{"formula": "α-Si3N4", "sg": "P31c", "case": "B on N's site, on the 2a site with 3 Si neighbours at a mean 1.73 Å", "xc": "r2SCAN", "nearest-neighbour B–N distance, charge state +2 [Å]": 1.58, "off-centre displacement of the B atom at charge +2 [Å]": 0.80, "nearest-neighbour B–N distance, charge state +1 [Å]": 1.64, "off-centre displacement of the B atom at charge +1 [Å]": 0.71, "nearest-neighbour B–N distance, charge state 0 [Å]": 1.72, "off-centre displacement of the B atom at charge 0 [Å]": 0.62}
{"formula": "wurtzite GaN", "sg": "P63mc", "case": "interstitial B", "xc": "DD-RSH-CAM", "remark": "this charge state isn't settled", "nearest-neighbour B–N distance, charge state +3 [Å]": 1.49, "nearest-neighbour B–N distance, charge state +1 [Å]": 1.28, "nearest-neighbour B–N distance, charge state 0 [Å]": 1.32, "nearest-neighbour B–N distance, charge state -1 [Å]": 1.39}